rearranged form of amorphous Si3N4 with NH2 and NH, one impact of a neutral 25 eV Ar atom, incident along the normal, aimed at a point 0.1 Å from the highest Si atom, on a line that passes 0.60 Å from H 0.7 Å above the top and 0.66 Å from N at the top, slab at 0 K; r2SCAN molecular dynamics (remark: the total energy wasn't well conserved; one trajectory, not a mean; a learned potential made the glass); final E$_{k}$(remaining atoms) at t = 347 fs: 6.68 eV; change in potential energy ΔU at the end of the trajectory, t = 347 fs: 9.08 eV; energy dissipated by the damping representing the surrounding solid by the end of the 347 fs run: 8.32 eV
bare monoclinic HfO$_{2}$($\bar{1}$11) slab, one impact of a neutral 5 eV O atom, incident along the normal, aimed at a point 0.1 Å from the highest Hf atom, on a line that passes 1.69 Å from O at the top and 0.10 Å from Hf 0.9 Å below the top, slab at 0 K; r2SCAN molecular dynamics (remark: the total energy wasn't well conserved; one trajectory, not a mean); final E$_{k}$(remaining atoms) at t = 179 fs: 1.83 eV; change in potential energy ΔU at the end of the trajectory, t = 179 fs: 1.42 eV; energy dissipated by the damping representing the surrounding solid by the end of the 179 fs run: 0.14 eV